Calculated properties

monoclinic Sn₂MoS₄Se₂ (space group C2/m, no. 12) (-2% (001) biaxial strain) was studied in r2SCAN+rVV10, where its distance from Se to its farthest first-shell neighbor equals 2.666 angstrom and its relative change in the (001) interplanar spacing equals 1.937 %. TiSe5 (space group Cmcm) (at 1 GPa) was studied in r2SCAN+D3(BJ), where its distance from Se to its farthest first-shell neighbor equals 2.915 angstrom and its change in cell volume equals -3.114 %. Within r2SCAN+D3(BJ), TaPtS2Se2 (space group P2/m) (at 4 GPa) is found to have a distance from Se to its farthest first-shell neighbor of 2.580 angstrom and a change in cell volume of -7.934 %. orthorhombic ZnCd₂SSe₂ (space group Cmc2₁, no. 36) was studied in HSE06 hybrid DFT, where its distance from Se to its farthest first-shell neighbor equals 2.659 angstrom. monoclinic As₄Se₂S₃ (space group C2/c, no. 15) (under uniaxial strain of -1.2% in the [100] direction) was studied in r2SCAN+D3(BJ), where its distance from Se to its farthest first-shell neighbor equals 2.458 angstrom and its mean ε_trans equals 0.140 %. Within HSE06 hybrid DFT, orthorhombic Mg₅TeSe₄ (space group Immm, no. 71) (+1% (100) biaxial strain) is found to have a distance from Se to its farthest first-shell neighbor of 2.815 angstrom and a relative change in the (100) interplanar spacing of -0.533 %. Within HSE06+D3, triclinic C₄H₈N₂O₂Se (space group P1̄, no. 2) (under uniaxial strain of -1.5% in the [010] direction) is found to have a distance from Se to its farthest first-shell neighbor of 1.931 angstrom and a mean ε_trans of 0.534 %. orthorhombic Mg₈SeTe₇ (space group Fmm2, no. 42) (+0.75% (100) biaxial strain) was studied in HSE06 hybrid DFT, where its distance from Se to its farthest first-shell neighbor equals 2.618 angstrom and its relative change in the (100) interplanar spacing equals -0.653 %.